{"formula": "intermetallic V₁₁Cu", "sg": "Immm, #71", "xc": "DFT-r2SCAN", "ρ_calc [g cm⁻³]": 6.587, "avg. NN distance rNN [Å]": 2.498, "a [Å]": 4.317, "unit-cell edge length b [Å]": 5.945, "lattice parameter c [Å]": 12.26, "average of the 8 shortest interatomic distances from the Cu site [Å]": 2.618}
{"formula": "strontium ruthenium sulfide SrRu₂S₆", "sg": "P-31m, #162", "xc": "LAK", "calculated bandgap energy [eV]": 0.20}
{"formula": "nickel lead germanide Ni₅PbGe", "sg": "P4/mmm, #123", "xc": "HSEsol", "elastic stiffness c33 [GPa]": 261.7, "elastic stiffness c44 [GPa]": 85.22, "ν (Hill average)": 0.323, "isotropic aggregate VP [km s⁻¹]": 5.122, "aggregate shear-wave velocity VS [km s⁻¹]": 2.621, "Debye temperature (elastic) [K]": 374.5}
{"formula": "Ag₂CuNTe₄", "sg": "P-42c, #112", "xc": "DFT (LDA)", "density of states within about 0.4 eV of the Fermi energy [states/eV per atom]": 0.494}
{"formula": "chalcopyrite-type zinc silicon diphosphide", "xc": "DFT-PBEsol", "mean atomic volume [Å³ per atom]": 18.7}
{"formula": "Cu₂ZnSiS₂Te₂", "sg": "C2, #5", "xc": "PET-MAD-S 1.6 (machine-learned potential)", "lowest ω_opt(Γ) (< 0 if imaginary) [cm⁻¹]": 71.48}
{"formula": "MgSiO3 post-perovskite", "sg": "Cmcm", "case": "+2.4% uniaxial strain along [100], other dimensions held", "xc": "DD-RSH-CAM", "calculated Eg^dir [eV]": 8.576, "expt.": "unstrained MgSiO3 (enstatite, Pbca): band gap = 8.8 eV (300 K, normal-incidence specular reflectance)"}
{"formula": "intermetallic LaGdNi₄Ga₂", "sg": "P-6m2, #187", "xc": "TM", "magnetic moment [μ_B/atom]": 0.89}
{"formula": "anti-CdI2-type dititanium monoxide", "case": "-1% uniaxial strain along [1-100]", "xc": "DFT-PBEsol", "mean atomic volume [Å³ per atom]": 11.8}
{"formula": "Sr3MnN3", "sg": "P63/m", "case": "+1% biaxial strain in the (0001) plane", "xc": "DFT (LDA)", "density of states within about 0.4 eV of the Fermi energy [states/eV per atom]": 0.496, "maximum local spin moment [μB]": 1.020}
{"formula": "B7P4Sb3", "sg": "R3m", "xc": "optB88-vdW", "mean atomic volume [Å³ per atom]": 15.0}
{"formula": "MoClI₃", "sg": "P6₃mc, #186", "case": "on the lattice of HfClI3", "xc": "B1WC", "calculated bandgap energy [eV]": 1.99}
{"formula": "intermetallic LaY₄", "sg": "R-3m, #166", "xc": "PET-OMat-S (machine-learned potential)", "G_Hill [GPa]": 17.29, "Young's modulus (Voigt–Reuss–Hill average) [GPa]": 44.27, "elastic stiffness c11 [GPa]": 62.18, "elastic stiffness c12 [GPa]": 21.37, "elastic stiffness c13 [GPa]": 17.41, "elastic stiffness c33 [GPa]": 65.08}
{"formula": "intermetallic LaZn₅", "sg": "F-43m, #216", "xc": "DFT-HSE06", "calculated bandgap energy [eV]": 0.00}
{"formula": "KNbO₃ (potassium niobium oxide)", "sg": "Amm2, #38", "case": "+4.5% shear strain between [001] and [100]", "xc": "DFT-HSE06", "remark": "doubtful", "directionally averaged hole effective mass (harmonic mean) [mₑ]": 1.514}
{"formula": "Al₄NP₂As", "sg": "P3m1, #156", "xc": "GFN1-xTB (tight binding)", "remark": "without LO-TO splitting", "highest phonon wavenumber at q = 0 (without LO–TO splitting) [cm⁻¹]": 530}
{"formula": "Pb₆S₂SeTe₃", "sg": "C2/m, #12", "case": "+1.5% biaxial strain in the (001) plane", "xc": "MN12-SX", "strong-absorption edge at α = 10 × 10⁴ cm⁻¹ [eV]": 2.018, "reflectance R at λ = 589 nm [%]": 49.44, "optical constant k at λ = 589 nm": 0.705, "RI at 193 nm": 0.815, "optical constant k at λ = 193 nm": 1.604}
{"formula": "potassium indium gallium antimonide K₂InGaSb₂", "sg": "Cm, #8", "xc": "PET-MAD-S 1.6 (machine-learned potential)", "E_f [eV/atom]": -0.48}
{"formula": "scandium aluminum boride ScAl₂B₆", "sg": "P6/mmm, #191", "xc": "DFT-PBEsol", "calculated bandgap energy [eV]": 0.00}
{"formula": "strontium cobalt hydride Sr₂CoH₅", "sg": "I4mm, #107", "case": "on the lattice of Sr2IrH5", "xc": "PBE0", "calculated Eg^dir [eV]": 1.792}
{"formula": "BaSnF6", "sg": "Fm-3m", "case": "+0.8% biaxial strain in the (111) plane", "xc": "DFT-PBEsol", "mean atomic volume [Å³ per atom]": 23.5}
{"formula": "Mg2LaBiO6", "sg": "R3", "case": "R3 order with 100% unlike pairs", "xc": "DFT-HSE06", "mean atomic volume [Å³ per atom]": 12.6}
{"formula": "niobium tungsten aluminum carbide NbW₂AlC₂", "sg": "P6₃/mmc, #194", "case": "on the lattice of ZrW2AlC2", "xc": "LAK", "remark": "doubtful: the average over energy may be far from the value at the Fermi level itself, and can even change the other way", "density of states within about 0.4 eV of the Fermi energy [states/eV per atom]": 0.532}
{"formula": "AgAlSe₂ (silver aluminum diselenide)", "sg": "Ama2, #40", "case": "on the lattice of AgGaSe2", "xc": "DFT-r2SCAN", "avg. NN distance rNN [Å]": 2.431, "average of the 4 shortest interatomic distances from the Al site [Å]": 2.454}